First-principles data

tetragonal Ca4In3Ga in P4/mmm; r2SCAN meta-GGA; Fermi-level DOS projected onto Ca 3d orbitals (per eV per Ca atom): 0.29; Fermi-level DOS projected onto In 5s orbitals (per eV per In atom): 0.043; Fermi-level DOS projected onto In 5p orbitals (per eV per In atom): 0.44; Fermi-level DOS projected onto Ga 4s orbitals (per eV per Ga atom): 0.041; Fermi-level DOS projected onto Ga 4p orbitals (per eV per Ga atom): 0.49
trigonal AgMn2Cl6 in P-31m; r²SCAN+U; Fermi-level DOS projected onto Ag 4d orbitals (per eV per Ag atom): 0.79; Fermi-level DOS projected onto Mn 3d orbitals (per eV per Mn atom): 0.46; Fermi-level DOS projected onto Cl 3p orbitals (per eV per Cl atom): 0.45